Pca2₁ ZrO₂ with 6.25% Ti on the cation sites, one Zr₃₀Ti₂O₆₄ quasi-random supercell as a single-domain (001) film, equibiaxial strain of +2%, Voigt axes set with 1 on the long axis and 3 on the polarization vector counted from the fluorite structure / r²SCAN (remark: not checked against measurements) / piezoelectric constant d33,f of a clamped film (along its normal) -6.75 pm/V
atokite (SnPd₃), r2SCAN lattice parameters and atomic positions / PBEsol / mean Fermi velocity 3.13 ×10⁵ m/s
amorphous In-Ga-Zn-O (In:Ga:Zn = 2:3:1), H atom (neighbours Zn at 1.76 Å (which has 5 O); nearest O at 2.26 and 2.46 Å) with the most spin in its sphere at interstitial H (charge 0; as H on metal; nearest metals Zn at 1.8 Å, Ga at 2.6 Å, Ga at 2.7 Å, Ga at 2.9 Å and Zn at 3.1 Å) / LAK on r2SCAN geometries (remark: a learned potential made the glass; this form is never the stable one in HSE06) / isotropic ¹H hyperfine coupling 1035 MHz / principal ¹H hyperfine value (smallest in size) 1031 MHz / principal ¹H hyperfine value (middle in size) 1035 MHz / principal ¹H hyperfine value (largest in size) 1039 MHz
amorphous In-Ga-Zn-O (In:Ga:Zn = 4:2:3), O atom (bonded to 4 In; 2.52 Å from the defect) at interstitial H (charge -1; as H on metal; nearest metals In at 1.9 Å, In at 1.9 Å, Ga at 2.8 Å, Ga at 2.9 Å and In at 3.2 Å) / HSE06 on r2SCAN geometries (remark: such values missed their lab check; a learned potential made the glass; usually not the lowest form at this charge) / quadrupole coupling C_Q of ¹⁷O -1.98 MHz
gas-phase dissociative electron attachment e⁻ + WCl5(NHMe2) → WCl5⁻ + HNMe2 / B2GP-PLYP-D3(BJ)//ωB97X-D3(BJ) (remark: not checked against measurements) / thermochemical threshold energy at 0 K -1.82 eV
SiF2I adsorbed on Si/Ti-terminated C54-TiSi2(131) (axes a < b < c) / rev-vdW-DF2 / shortest bond from adsorbate Si to surface Ti 2.53 Å / shortest bond from adsorbate F to surface Ti 2.08 Å / shortest bond from adsorbate I to surface Ti 2.83 Å / longest F-Si bond length within the adsorbate 1.76 Å / Si-I bond length within the adsorbate 2.81 Å
Ag (Fm3̄m, No. 225), substitutional In on the Ag site at the (111) intrinsic stacking fault, bulk site taken as the zero of energy / PBEsol on rescaled r2SCAN geometries (VASP) (remark: not checked against measurements) / site energy (1.2 Å from the fault's middle, in hexagonal stacking) -0.040 eV / site energy (3.6 Å from the fault's middle, in cubic stacking) -0.016 eV
rhombohedral AlF₃, Si-for-Al substitution (Si(Al)) / r2SCAN with HSE06 band edges (remark: the host's gap may be too narrow; this method missed its lab check) / transition level above valence band (+1/-1) 8.80 eV / transition level below conduction band (+1/-1) 1.72 eV
otherwise H-passivated Si(001)-2×1 surface, reaction SiHCl3(g) → SiHCl2* + Cl* (dissociative adsorption; SiHCl2 goes to the Si atom and Cl to the Sb atom) at the two atoms of one dimer (bare Si and bare Sb), 2.36 nm² supercell / r2SCAN+rVV10 (remark: other bonds change too; the surface rearranged as it relaxed) / Si-Si distance at the transition state (a bond that the reaction forms) 2.35 Å / Cl-Sb distance at the transition state (a bond that the reaction forms) 3.24 Å / Si-Cl distance at the transition state (a bond that the reaction breaks) 2.42 Å / lower bound on the transition state's imaginary frequency 207 cm-1
2-cation-layer free-standing (2̄01) slab of C2/m θ-Al₂O₃, Miller indices referred to a 11.8 × 2.9 × 5.6 Å cell, clean surface / r2SCAN+rVV10 (remark: not checked against measurements) / energy of the crystal that it was cut from relative to the bulk α (corundum, R-3c) phase 76.9 meV per cation
planar-constrained hexagonal h-AlN with 16.7% of the cations replaced by Ca and 16.7% by Si, 0 GPa, Al₃₂Ca₈Si₈N₄₈ quasirandom supercell, single configuration / r2SCAN+rVV10 / effective coordination number of N 3.8 / mean bond length of N 1.932 Å
gas-phase electron-impact dissociative ionization MoO₂(NH₂) + e⁻ → NH₂⁺ + MoO₂ + 2e⁻ / B2GP-PLYP-D3(BJ)//ωB97X-D3(BJ) (remark: not checked against measurements) / thermochemical threshold energy at 0 K 15.31 eV
gas-phase dissociative ionization e⁻ + Sn(NHMe)4 → Sn(NHMe)3 + NHMe⁺ (rearranged) + 2 e⁻ / B2GP-PLYP-D3(BJ)//ωB97X-D3(BJ) (remark: not checked against measurements) / thermochemical threshold energy at 0 K 8.66 eV
NF₃ on hydroxylated monoclinic HfO₂(1̄11) with 2.3 terminal and 2.3 bridging OH per nm², adsorbed without dissociation, 0.76/nm² / r2SCAN+rVV10 (remark: at best metastable, as a reacted form is lower in r2SCAN+rVV10) / shortest bond from adsorbate N to surface Hf 2.71 Å / shortest hydrogen bond (O-H···F, from the surface's H to the acceptor) 2.16 Å / largest change in F-N bond length on adsorption -0.025 Å
the reaction CCHO* → CCO* + H* on Mo(111) / r2SCAN+rVV10//rev-vdW-DF2 (remark: the same calculation in rev-vdW-DF2 missed its lab check) / activation barrier from the adsorbed reactant 0.56 eV
Si₀.₅Ge₀.₅(100)-(2×1) with one H per dimer atom, etch step F2(g) → F (on a further Si and a further Ge) + F (on its neighbour Si), with the surface's Si-Ge parted (the first reaction of F2 near the Ge-Si dimer bond of (*Ge)2(*SiH)GeH), 1.22 nm² supercell / r2SCAN+rVV10 (remark: not checked against measurements; one random arrangement of the alloy) / reaction energy (from the separated reactants to the product) -5.94 eV
wurtzite ZnO doped with 33.3% Ca on the cation sites, zero stress, one Zn₃₂Ca₁₆O₄₈ special quasirandom structure (SQS), single-domain / HSE06 (remark: not checked against measurements) / piezoelectric constant e33 1.75 C/m² / piezoelectric constant e31 -0.59 C/m² / piezoelectric constant e15 -0.37 C/m² / piezoelectric constant e31,f of a clamped film -1.94 C/m²
(110)-oriented niobium with a clean surface, etch step SF6(g) → 5 F (each on 3 Nb) + SF (on 3 Nb) (SF6 breaking its S-F bond), 1.23 nm² supercell / RPBE//r2SCAN+rVV10 (remark: not checked against measurements) / adsorption energy before reaction (negative if bound) 0.16 eV / reaction energy (from the separated reactants to the product) -13.61 eV
amorphous oxide of In and Zn in the atomic ratio 5:1, O atom (bonded to 2 In and 2 Zn; 2.97 Å from the defect) at interstitial H (charge -1; as H on metal; nearest metals Zn at 1.6 Å, In at 1.9 Å, In at 2.9 Å, Zn at 3.1 Å and In at 3.5 Å) / r²SCAN (remark: such values missed their lab check; a learned potential made the glass; usually not the lowest form at this charge; the sign means little, as η is near 1) / quadrupole coupling C_Q of ¹⁷O 1.86 MHz / field-gradient asymmetry η 0.99
CH₂NH on the mixed nitrogen/titanium-terminated TiN (100) surface / detailed balance with unit sticking on rev-vdW-DF2 (remark: this method missed its lab check on binding energies) / log10 of the desorption rate constant in s⁻¹ (200 °C) 6.0 / log10 of the desorption rate constant in s⁻¹ (300 °C) 7.8 / log10 of the desorption rate constant in s⁻¹ (400 °C) 9.0
CH3N(CH3)CH2C(CH3)O adsorbed on Si-terminated NiSi2(111) / optB88-vdW//rev-vdW-DF2 (remark: the same calculation in rev-vdW-DF2 missed its lab check) / adsorption energy (negative if bound) -2.01 eV / formation energy (against CH4(g), H2O(g), NH3(g) and H2(g)) 3.34 eV
P on S's site in free-standing monolayer 2H-MoS2 / HSE06 (remark: the carrier is lower when delocalised; such values missed their lab check) / transition level above valence band (+1/0) -0.38 eV / transition level below conduction band (+1/0) 2.61 eV / transition level relative to the vacuum level (+1/0) -6.76 eV
gas-phase dissociative ionization e⁻ + SiF(NMe2) → SiF + NMe2⁺ + 2 e⁻ / B2GP-PLYP-D3(BJ)//ωB97X-D3(BJ) (remark: not checked against measurements; a ground state's spin is unsure; the ion is taken intact, though it has a lower isomer) / thermochemical threshold energy at 0 K 12.98 eV
aqueous cleavage of the Si-O bond of Si(OH)-O at a bridgehead of the cage Si(OSiH2O)3SiH (a cluster model of SiO2) by HF with H3O⁺, reactants plus 3 explicit H2O, preformed etchant complex conc. 1 M, associative mechanism, alt. to lowest path found / PBE0-D3(BJ)/SMD//B3LYP-D4 (remark: this method missed its lab check) / Gibbs energy barrier at 25 °C (largest rise from the reactants or any minimum reached first) 82.9 kJ/mol
dissociative attachment of a free electron to WCl₃ (gas phase, products WCl₂⁻ and Cl) / CCSD(T)//ωB97X-D3(BJ) (remark: not checked against measurements; a ground state's spin is unsure) / thermochemical threshold energy at 0 K 2.31 eV
H_O in a-GaZnO (Ga:Zn = 5:1) / HSE06 (relaxed in HSE06) (remark: a learned potential made the glass; not checked against measurements) / standard deviation over sites of the reaction energy per H of filling the vacancy from H2 gas (charge 0 when empty and +1 when filled, Fermi level at the conduction band minimum) 0.46 eV / standard deviation over sites of the reaction energy per H of filling the vacancy from H2 gas (charge +2 when empty and +1 when filled, Fermi level at the conduction band minimum) 0.62 eV
reaction Ru(acac)* + H* → Ru* + Hacac* on Ru/Si-terminated CsCl-type RuSi(110), Hacac: acetylacetone (enol), acac: acetylacetonate / harmonic transition-state theory on rev-vdW-DF2 (remark: this method missed its lab check on barriers; only an estimate, as no saddle converged) / log10 of the forward rate constant in s⁻¹ (200 °C, per site at unit coverages) -3.9 / log10 of the forward rate constant in s⁻¹ (300 °C, per site at unit coverages) -1.0 / log10 of the forward rate constant in s⁻¹ (400 °C, per site at unit coverages) 1.0 / log10 of the backward rate constant in s⁻¹ (300 °C, per site at unit coverages) 9.1
gaseous AuMe(CNMe), name: methyl(methyl isocyanide)gold / r2SCAN-D4//ωB97X-D3(BJ) (remark: not checked against measurements) / vertical ionization energy 8.53 eV / adiabatic ionization energy 8.34 eV / adiabatic electron affinity 0.22 eV / anion vertical detachment energy 1.15 eV
amorphous InGaZnO4 of low density (5.53 g/cm³), O atom (neighbours Ga at 1.91 Å (which has 3 O), Zn at 1.95 Å (3 O), Zn at 2.06 Å (4 O), Zn at 2.14 Å (4 O); 2.7 Å from the defect) at an O vacancy (charge +1; the missing O was bonded to 2 Ga and 3 Zn; nearest metals Ga at 1.6 Å, Zn at 2.3 Å, Zn at 2.4 Å, Ga at 2.4 Å and Zn at 2.4 Å) / LAK on r2SCAN geometries (remark: a learned potential made the glass; this form is never the stable one in HSE06) / net s spin on the atom (in its PAW sphere) 0.009 electrons / net p spin on the atom (in its PAW sphere) 0.068 electrons
uncovered (111) face of iridium, O atom (bonded to H and O) of intact adsorbed H2O2, adsorbate coverage of 0.98 per nm² / RPBE ΔSCF on r2SCAN+rVV10 geometries (remark: at best metastable, as a reacted form is lower) / core-level O 1s binding energy (from the Fermi level, calibrated to one measured line) 531.61 eV
(100) HfF₄ surface, reaction Hf(HCOO)2* + 2 F* → Hf vacancy + HfF2(HCOO)2(g) at a top Hf atom (originally bonded to 6 F), 1.52 nm² supercell / ωB97M-V//r2SCAN+rVV10 (remark: not checked against measurements) / desorption energy of the etch product 4.78 eV
amorphous In-Ga-Zn-O (In:Ga:Zn = 3:2:1), O atom (bonded to 3 In and 1 Ga; 3.59 Å from the defect) at interstitial H (charge -1; as a hydroxyl; nearest metals Ga at 2.4 Å, Zn at 2.6 Å, In at 2.7 Å, Ga at 2.8 Å and In at 2.9 Å) / r²SCAN (remark: not checked against measurements; a learned potential made the glass; it may ionize in a larger cell; metals trap two of the electrons, and in HSE06 such forms are almost never as stable as charge +1; without the cell's charged background, about 0.2 eV higher per unit of positive charge; with the core hole its sign may differ) / initial-state O 1s binding-energy shift (relative to its element's mean in the defect-free film) 0.32 eV / initial-state O 1s binding-energy shift (relative to the same atom without the defect) 0.01 eV